DFT results

With optB88-vdW, we obtain for Y2TiNbSi2 (space group P-4m2) a total magnetic moment per atom of 0.0 μB per atom.
Calculations on Ni6SiGa (space group P4/mmm) with vdW-DF-C09 yield a total magnetic moment per atom of 0.0 μB per atom.
With mBEEF, we obtain for FeTaF6 (space group Fm-3m) a total magnetic moment per atom of 0.4 μB per atom.
Calculations on TiCo2In (space group Fm-3m) with MS2 yield a total magnetic moment per atom of 0.3 μB per atom.